1. tungsten rhenium sulfide WReS$_4$ (space group #187), at 4.5 GPa: rev-vdW-DF2 cell volume per atom 16.5 Å³/atom
2. scandium zinc indium oxide ScZnInO$_4$ (space group #160), -2.4% uniaxial strain along [11-20]: SevenNet-l3i5+D3(BJ) (machine-learned potential) (remark: without LO-TO splitting) ω$_{max}$(Γ) 612 cm^-1
3. intermetallic Y$_2$Mg$_3$Cd$_5$ (space group #38): SCAN DOS within ~0.2 eV of E$_F$ 0.481 states/eV per atom
4. SiSn (space group P63/mmc): rSCAN average v$_F$ 10.92 10⁵ m/s